First-principles data

ωB97M-V/C-PCM//B3LYP-D4 gives the aqueous oxidation of the Si-Si bond of SiF3-SiH2CH3 (a cluster model of carbon-doped silicon) by H2O2 (multistep oxidation in 1 M etchant with 3 extra explicit solvent waters) (remark: this method missed its lab check) a ΔG(separated reactants → reactant complex) at 25 °C of 27.2 kJ/mol, a ΔG(separated reactants → intermediate adduct) at 25 °C of 51.6 kJ/mol, a Gibbs free energy change from the separate reactants to transition state 2 (Si–O bond formation, Si–Si and O–O bond rupture, H transfer) at 25 °C of 83.1 kJ/mol and a ΔG of the product complex vs. separated reactants (25 °C) of -525.2 kJ/mol.
B3LYP-D4/C-PCM predicts that the second intermediate in the aqueous cleavage of the Si-O bond of SiF3-OZr(OH)3 (a cluster model of a silicate of Zr) by water (3 further explicit waters, in pure water, associative path; at this point: adduct) has an interatomic distance r(Si-O) for the bond to the departing group of 1.698 Å.
ωB97M-V/SMD//B3LYP-D4 with 12 explicit outer waters gives the [SbOF4(OH)]²⁻ dianion in the aqueous phase (geometry: octahedral, multiplicity: 1) a net IAO charge on the outer-sphere waters of -0.47 e.
rev-vdW-DF2 gives *HfCl → *Hf + *Cl on the mixed Hf/N-terminated HfN(100) surface (remark: this method missed its lab check) an E_a from the adsorbed reactant of 0.78 eV.
harmonic transition-state theory on optB88-vdW//rev-vdW-DF2 gives CH3CH2I* → C2H5* + I* on Mo(110) already carrying 2.7 × 10¹⁴ CH2CHCH2/cm² (periodic surface cell of 1.12 square nanometres) (remark: the same calculation in rev-vdW-DF2 missed its lab check on clean surfaces' barriers; any barrier to entering the layer is left out) a log10(s_r) at 300 °C, with s_r the reactive sticking coefficient without blocking by the layer of 0.0.
LAK on r²SCAN geometries predicts that an In atom (bonded to 6 O; 3.37 Å from the defect) at interstitial H (charge +1; as a hydroxyl; nearest metals In at 2.5 Å, In at 2.6 Å, In at 2.6 Å, In at 3.0 Å and In at 3.4 Å) in In2O3 with an amorphous structure (remark: such values missed their lab check, which had only other elements; a learned potential made the glass; the sign means little, as η is near 1) has a QCC C_Q for In-115 of 122 MHz.
PBE0-D3(BJ) on r²SCAN+rVV10 geometries predicts that the reaction Si-H + H2 → Si-H + H2 of one molecule with one Si-H bond in silicon-rich amorphous SiN:H containing 13 at.% hydrogen (modeled as Si52N56H16) (single site chosen for low product energy, bond length: 1.48 Å, attacked Si coordination: 2 H + 2 N, leaving H coordination: 1 Si) (remark: not checked against measurements; the glass is a bond-switching model) has an E(pre-reaction complex) − E(empty glass) − E(free molecule) of -0.06 eV.
LAK on r²SCAN geometries predicts that an O atom (neighbours Zn at 1.92 Å (which has 3 O), Zn at 1.93 Å (4 O), Zn at 1.95 Å (4 O), Zn at 2.08 Å (5 O); 3.52 Å from the defect) at an O vacancy holding one H (charge 0; as H on metal; the missing O was bonded to 1 Ga and 3 Zn; nearest metals Zn at 1.7 Å, Zn at 2.0 Å, Zn at 2.1 Å, Ga at 2.2 Å and Zn at 3.3 Å) in amorphous Ga-Zn mixed oxide with a molar Ga-to-Zn ratio of 1:2 (remark: a learned potential made the glass; this form is never the stable one in HSE06) has a s-channel spin population in the atom's projector augmented-wave sphere of 0.006 electrons and a p-projected spin density integrated over the atomic PAW sphere of 0.050 electrons.
optB88-vdW//rev-vdW-DF2 predicts that the reaction 1/2 [RhCl(CO)2]2(g) + 1/10 Si2H6(g) → Rh(s) + 1/5 SiCl2(g) + 2 CO(g) + 3/5 HCl(g) (remark: this method missed its lab check, putting depositions too far uphill) has a thermodynamic driving force as ΔG of reaction at 200 °C, each gas at 1 bar of 0.03 eV, a thermodynamic driving force as ΔG of reaction at 300 °C, each gas at 1 bar of -0.28 eV and a thermodynamic driving force as ΔG of reaction at 400 °C, each gas at 1 bar of -0.57 eV.
ωB97M-V/SMD//B3LYP-D4 gives the aqueous-phase oxidation of SiH2(SiH3)-SiH3 (a model cluster for silicon) by HO2⁻ at the Si-Si bond (multistep oxidation in 1 M etchant with 4 extra explicit solvent waters) (remark: this method missed its lab check) a gas-phase electronic term ΔE‡_gas of the Gibbs energy of activation at 25 °C of -35.3 kJ/mol, an implicit solvation contribution to the free energy barrier at 25 °C of 42.2 kJ/mol, a ZPE correction to the activation free energy at 25 °C of 0.2 kJ/mol, a finite-temperature enthalpy correction to the Gibbs free energy barrier (without ZPVE) at 25 °C of 5.7 kJ/mol and an entropy term (-TΔS) of the free energy barrier at 25 °C of 39.0 kJ/mol.
G0W0@ωB97X-D3(BJ)//ωB97X-D3(BJ) gives gaseous SiBr(NMe2)3 (name: bromotris(dimethylamino)silane) a binding energy of occupied level 7 counted down from the HOMO, degenerate levels counted once of 13.9 eV, a binding energy of occupied level 8 counted down from the HOMO, degenerate levels counted once of 15.2 eV, a binding energy of occupied level 9 counted down from the HOMO, degenerate levels counted once of 15.5 eV, a binding energy of occupied level 10 counted down from the HOMO, degenerate levels counted once of 15.7 eV, a binding energy of occupied level 11 counted down from the HOMO, degenerate levels counted once of 16.4 eV and a binding energy of occupied level 12 counted down from the HOMO, degenerate levels counted once of 17.4 eV.
HSE gives rhodium incorporated on the germanium sublattice (Rh_Ge) in rutile GeO2 (charge +1, spin 1, about D2h symmetry, nucleus: Ge with 6 O at 1.87 to 1.95 Å, 3.47 Å from the atom with the most spin, mean of 4 alike) (remark: the isotropic part lacks core polarization) a ⁷³Ge A-tensor principal component with the smallest absolute value of 0.92 MHz, an intermediate-magnitude principal value of the ⁷³Ge hyperfine tensor of 0.99 MHz and a ⁷³Ge A-tensor eigenvalue of largest magnitude of 1.01 MHz.